Computed values

PBE gives ordered Rb0.5Li0.5TaO3 (#25) an electron band mass of 0.48 m₀.
PBE+D3(BJ) gives AlB5N3P3 (#8) ((001) in-plane biaxial strain of -1.6%) (remark: doubtful: the gap is so narrow that the bands may be inverted) an electron band mass of 0.49 m₀.
PBEsol gives ordered Cd0.5Zn0.5S (#156) an electron band mass of 0.13 m₀.
PBE predicts that a sheet of ordered Mo0.5W0.5S2 (in-plane uniaxial ε = +4.5%, ⊥ shortest lattice translation) has an electron band mass of 0.36 m₀.
r2SCAN predicts that hafnium(IV) silicate (#44) (at 7.5 GPa) has an electron band mass of 0.63 m₀.
PBE+D2 predicts that chalcopyrite magnesium silicon arsenide (#122) has an electron band mass of 0.36 m₀.
PBE+D3(BJ) gives InSb3S6 (#160) an electron band mass of 0.23 m₀.
r2SCAN gives Ba4PdO6 (#167) (remark: doubtful) an electron band mass of 2.40 m₀.
PBEsol gives GeSi2 (P-3m1) an electron band mass of 0.27 m₀.
PBE predicts that Rb4ZrSe4 (#215) (remark: doubtful) has an electron band mass of 0.46 m₀.
rSCAN predicts that a sheet of MoSeTe (-0.75% uniaxial strain in its plane, at right angles to a shortest lattice vector) has an electron band mass of 0.58 m₀.
r2SCAN gives ordered Sn0.25Ge0.75Se (#6) (under uniaxial strain of +1% in the [100] direction) an electron band mass of 0.22 m₀.